r²SCAN+rVV10//rev-vdW-DF2 run on elementary step SiBr3* + * → SiBr2* + Br* on Mo(110) (remark: the same calculation in rev-vdW-DF2 missed its lab check; the saddle is mainly another motion than the bond's breaking; further bonds break past the saddle) finished: activation energy (E_a) relative to the adsorbed reactant state = 0.06 eV
rev-vdW-DF2 run on the reaction CH3CH2I* → CH2CH2I* + H* on Ru(0001) (remark: this method missed its lab check; the saddle is mainly another motion than the bond's breaking; a reactant or product has no intact minimum; further bonds break past the saddle) finished: activation energy (E_a) relative to the adsorbed reactant state = 0.10 eV, E_TS − E(gas-phase reactant) = -1.33 eV